Within DFT (PBEsol), AlB2-type Zn2Sc (remark: without LO-TO splitting) is found to have a highest-frequency Γ mode without LO–TO splitting of 229 cm-1.

Cd2MnS3 in P63mc (on the lattice of Cd2ZnS3) was studied in HSE06 hybrid DFT (remark: without LO-TO splitting), where its highest-frequency Γ mode without LO–TO splitting equals 341 cm-1.

cinnabar-type mercuric selenide in P3221, trigonal ((11-20) plane strained biaxially by -1.5%) was studied in HSE06+D3(BJ), where its minimum optical phonon frequency ω_min at the Γ point (imaginary modes negative) equals 30.38 cm-1.

Within SevenNet-l3i5 (machine-learned potential), InSc4GeC2 in P-6m2, hexagonal is found to have a minimum optical phonon frequency ω_min at the Γ point (imaginary modes negative) of 61.54 cm-1.

Within rMS-RPBEl, InNi2Pd in P4/mmm, tetragonal is found to have a volume per atom of 13.9 Å³/atom.

Within DFT (PBEsol), AlTaHfC in P-6m2, hexagonal is found to have a bulk elastic modulus of 176 GPa.

PdRuHf2 in Fm-3m, cubic was studied in DFT (PBEsol), where its bulk elastic modulus equals 189 GPa.

AgSrBa2 in P4/mmm, tetragonal was studied in r2SCAN meta-GGA, where its crystallographic density Dx equals 4.142 g/cm^3, its average nearest-neighbor distance equals 3.685 Å, its cell length a equals 4.163 Å, its lattice constant c equals 10.88 Å and its mean Ag-site bond distance (CN = 8) equals 3.526 Å.

PtIr5 in Cmmm, orthorhombic was studied in r2SCAN meta-GGA, where its crystallographic density Dx equals 22.25 g/cm^3, its average nearest-neighbor distance equals 2.690 Å, its cell length a equals 3.857 Å, its unit-cell edge length b equals 11.60 Å, its lattice constant c equals 3.856 Å and its mean Ir-site bond distance (CN = 12) equals 2.726 Å.

Within PET-OMAD-S (machine-learned potential), half-Heusler TiPtGe in F-43m is found to have a shear modulus (VRH average) of 58.20 GPa, an isotropic Young's modulus in the Voigt–Reuss–Hill (VRH) scheme of 155.2 GPa, an elastic constant C11 of 205.9 GPa, an elastic constant C12 of 130.1 GPa, an elastic constant C44 of 77.54 GPa and a VRH Poisson's ratio of 0.334.

Within MACE-MPA-0 (machine-learned potential), PtLaAsO6 in P312, trigonal is found to have a volume per atom of 13.3 Å³/atom.

B4PAs2Sb in R3m, rhombohedral was studied in SevenNet-l3i5 (machine-learned potential), where its minimum optical phonon frequency ω_min at the Γ point (imaginary modes negative) equals 79.22 cm-1.

Mg4Hg2Se2TeS3 in C2 was studied in HSE06 hybrid DFT, where its theoretical minimum vertical band gap equals 2.167 eV.

Within HSE06 hybrid DFT, RuAgLiH6 in P-6m2, hexagonal (in the LiInRuH6 lattice) is found to have a theoretical band gap of 0.00 eV.

TiZrGeS6 in P3m1, trigonal was studied in rVV10, where its minimum optical phonon frequency ω_min at the Γ point (imaginary modes negative) equals 26.82 cm-1.

Within DFT-LDA, Fe8In in I4/mmm is found to have a DOS within ~0.2 eV of EF of 1.007 states/eV per atom, a spin polarization ratio near the Fermi energy of -23.04 % and a largest local magnetic moment (spin contribution) of 2.386 Bohr magnetons.

Within r2SCAN meta-GGA, beta-silicon nitride (uniaxially strained by -1% along [0001]) is found to have an average transverse strain of 0.178 %.

Within PET-OMat-S (machine-learned potential), Al2GaBN4 in R3m, rhombohedral is found to have an elastic constant C44 of 100.7 GPa, a VRH Poisson's ratio of 0.314, an empirically estimated Vickers hardness of 13.32 GPa, a longitudinal acoustic velocity (polycrystalline average) of 8.958 km/s, a polycrystalline shear wave velocity of 4.668 km/s and a Debye temperature from elastic constants of 727.4 K.

AlScN2 in Pmm2, orthorhombic was studied in DFT (PBEsol), where its minimum optical phonon frequency ω_min at the Γ point (imaginary modes negative) equals 160.1 cm-1.

Within HSE06 hybrid DFT, AlIn4PAs4 in R3m, rhombohedral (uniaxially strained by -2% along [11-20]) is found to have a theoretical band gap of 0.87 eV.

InAl3Mn2 in Fmmm, orthorhombic was studied in PET-OMat-S (machine-learned potential), where its shear modulus (VRH average) equals 63.62 GPa, its isotropic Young's modulus in the Voigt–Reuss–Hill (VRH) scheme equals 160.2 GPa, its maximum zone-centre phonon frequency ω_max of the modelled cell equals 371.2 cm-1, its enthalpy of mixing ΔH_mix from the P4/mmm end members MnAl2 and MnIn2 equals 47.73 meV per atom, its VRH Poisson's ratio equals 0.259 and its longitudinal acoustic velocity (polycrystalline average) equals 6.318 km/s.

BaInGaTe4 in P-42m was studied in HSE06 hybrid DFT, where its theoretical minimum vertical band gap equals 1.428 eV.

Within DFT-LDA, CuNiRhHf in Pmmm, orthorhombic is found to have an E_form of -0.59 eV/atom.

Within HSE06 hybrid DFT, Bi2In4Ca in C2/m, monoclinic is found to have a DOS within ~0.4 eV of EF of 0.429 states/eV per atom.